According to r²SCAN, SrInAlGe2 [P3m1] has a shortest Al–Ge bond length of 2.65 Å, a shortest In–Ge bond length of 2.65 Å and a shortest Sr–Ge bond length of 3.20 Å.
According to r²SCAN, Ba3CaSi2 [Ibam] has a Vzz at the Ca nucleus of -0.61 ×10²¹ V/m², a ηQ(Ca) of 0.41, a magnitude of CQ(Ca) of 0.603 MHz, a position of the highest-frequency peak in the calcium NQR spectrum of 0.127 MHz, a Vzz at the Si nucleus of 0.80 ×10²¹ V/m² and a ηQ(Si) of 0.44.
According to r²SCAN, MgP [P42/mnm] has an effective mass of holes in the a–b plane of 0.32 m_e.
At the r²SCAN level, Cr4InGeC2 [P-6m2] shows an average Bader charge of Cr of 1.07 e, an average Bader charge of In of -0.41 e, an average Bader charge of Ge of -0.65 e and an average Bader charge of C of -1.61 e.
At the r²SCAN level, Al4SnS7 [Pmn21] shows a calculated minimum direct band gap with spin-orbit coupling of 3.32 eV.
At the r²SCAN level, CaCdPb [P-62m] shows a Vzz at the Ca nucleus of 1.52 ×10²¹ V/m², a ηQ(Ca) of 0.62, a magnitude of CQ(Ca) of 1.50 MHz, a position of the highest-frequency peak in the calcium NQR spectrum of 0.309 MHz, a Vzz at the Cd nucleus of -2.85 ×10²¹ V/m² and a ηQ(Cd) of 0.39.
According to r²SCAN, Sc3Co2Ni [P4/mmm] has an avg. Bader vol. (Sc) of 10.8 Å^3, an avg. Bader vol. (Co) of 20.3 Å^3 and an avg. Bader vol. (Ni) of 20.3 Å^3.
According to r2SCAN + SOC, C8H14INO2Si [P21] has a valence-band spin-splitting energy of 0.00 meV and a CB spin splitting of 0.00 meV.